compound	space group	system	functional	remark	result
amorphous Si40C44H60 (SiC:H, [H] = 42 at.%)	-	reaction Si-H + CH3OH → Si-OCH3 + H2 of one molecule with one Si-H bond, at one 1.48 Å bond picked as typical, with the attacked Si bonded to 1 H and 3 C, and the leaving H to 1 Si, in the product	r2SCAN+rVV10	the glass is a bond-switching model	distance from the attacked Si to the molecule's O 1.67 Å
isolated Ni adatom on Co(0001) under 1.5% biaxial compressive strain	-	-	RPBE	-	distance to the nearest Co atom (at the easiest hop's saddle) 2.27 Å; height above the clean surface's outermost atom (at the easiest hop's saddle) 1.82 Å; Bader charge (at the easiest hop's saddle) -0.02 e; magnitude of its Hirshfeld spin moment (at the easiest hop's saddle) 0.93 μB
C (carbon)	Fd-3m	point defect Pt_C, in its lowest form at each charge	DFT-HSE06	the spin is unsure	change in formation energy at a hydrostatic volume change of -1.5% (charge 0) 632 meV; change in formation energy at a hydrostatic volume change of +1.5% (charge 0) -615 meV; change in formation energy at -2% biaxial strain in the (001) plane in the most favourable orientation (charge 0) 1260 meV; change in formation energy at +2% biaxial strain in the (001) plane in the most favourable orientation (charge 0) -1723 meV; change in formation energy at -1% strain under uniaxial stress along [110] in the most favourable orientation (charge 0) 259 meV; change in formation energy at +1% strain under uniaxial stress along [110] in the most favourable orientation (charge 0) -608 meV
monoclinic zirconium oxide	-	Hf_Zr-Ti_Zr, charge -1, spin 1/2, about C1 symmetry, nucleus: Hf with 7 O at 2.07 to 2.26 Å, part of the defect, 3.43 Å from the atom with the most spin	DD-PBE0 on HSE06 geometries	hardly checked against measurements for such a metal; the isotropic part lacks core polarization	isotropic ¹⁷⁷Hf hyperfine coupling a -0.35 MHz; axial ¹⁷⁷Hf hyperfine coupling b (A∥ = a + 2b) 0.06 MHz
amorphous InGaZnO4 with 6.9 OH per nm²	-	band of the bend of OH bonded to Ga (the higher in wavenumber of 2 such; one mode per cell) at the reacting site before the step O-HfCl3* + H2O → O-HfCl2(OH)* + HCl (earlier: HfCl4 binds at O-H and loses Cl as HCl), 1.2 nm² cell	rev-vdW-DF2	such values missed their lab check in r2SCAN+rVV10; one small patch, and a learned potential made the glass; other bonds also changed, which the equation doesn't show	harmonic wavenumber 994 cm-1
low-density amorphous form of SiO2	-	reaction Si-O + NH3 → Si-NH2 + H-O of one molecule with one Si-O bond, at one 1.63 Å bond picked for a low transition state and for a low product, with the attacked Si bonded to 4 O, and the leaving O to 2 Si at an angle of 160° to the bond	rev-vdW-DF2 on r2SCAN+rVV10 geometries	the same calculation in r2SCAN+rVV10 missed its lab check on reaction energies; the glass is a bond-switching model	reaction energy (from the free gas and the empty glass, negative if favourable) -0.04 eV
C at the bcc W Σ3(110) twist grain boundary	-	one solute atom per 0.85 nm²	DFT-r2SCAN	not checked against measurements	free-surface segregation energy from an interstitial site in bulk W (negative if bound) (solute at its most stable site on either fracture surface) -2.40 eV
SiHCl3* → SiHCl2* + Cl* on Ru/Si-terminated CsCl-type RuSi(110) with 7.2 Cl/nm² preadsorbed	-	0.97 nm² cell	rev-vdW-DF2	the surface itself rearranges; the layer rearranges into a higher form than its reference, and a lower one may exist; DFT didn't follow the whole path	Si-Cl distance in the transition state (breaking bond) 2.38 Å; magnitude of the transition state's imaginary frequency (rigid slab) 146 cm-1; net Bader charge on the adsorbate in the transition state -0.12 e; zero-point correction to the forward barrier -0.03 eV
interstitial H in amorphous In-Hf-Zn oxide (In:Hf:Zn = 3:1:2)	-	mean over sites	DFT-HSE06	a learned potential made the glass; not checked against measurements; leaves out levels buried in the valence band, so may be too shallow; some of its traps are shallow in r2SCAN, and may ionise in a larger cell	filled Kohn-Sham defect level relative to the conduction band minimum (charge -1, as a hydroxyl beside two trapped electrons) -1.11 eV
hexagonal lanthanum(III) oxide	P-3m1	point defect Si_La, net spin 0 μB at charge +1 and 1 μB at charge 0	DFT-HSE06	one charge is never the lowest (negative U); depends on the cell's size; from an extrapolated curve; such barriers missed their lab check, and real ones can be far lower	classical capture barrier from the configuration-coordinate curves (electron capture at charge +1) 0.05 eV; Marcus capture barrier (electron capture at charge +1) 0.06 eV
amorphous InGaO_x (In/Ga = 1/5)	-	H atom (of a hydroxyl; nearest O at 0.971 and 2.02 Å; its O has Ga at 1.88 Å (which has 5 O), Ga at 1.88 Å (4 O)) at interstitial H (charge +1; as a hydroxyl; nearest metals Ga at 2.4 Å, Ga at 2.5 Å, Ga at 2.7 Å, Ga at 2.7 Å and In at 3.5 Å)	HSE06 on r2SCAN geometries	such values missed their lab check, which had only other elements; a learned potential made the glass; includes a lasting rearrangement of the glass	quadrupole coupling C_Q of ²H 0.276 MHz; field-gradient asymmetry η 0.07
non-crystalline In–Ga–Zn oxide with [In]:[Ga]:[Zn] = 1:3:2	-	O atom (neighbours Ga at 1.83 Å (which has 4 O), Zn at 1.95 Å (4 O), Zn at 1.95 Å (4 O)), defect-free, quenched sample 5, 1 eV broadening, energy scale calibrated to ZnO's measured peak	r2SCAN with a full core hole	such values missed their lab check; a learned potential made the glass	onset of the O K-edge absorption (where the cross-section reaches 0.25 Mb) 532.08 eV; centroid of the O K-edge absorption (over 528 to 548 eV) 538.71 eV; peak energy of the O K-edge absorption (1st of 3 peaks) 534.5 eV; peak energy of the O K-edge absorption (2nd of 3 peaks) 537.6 eV; peak energy of the O K-edge absorption (3rd of 3 peaks) 544.5 eV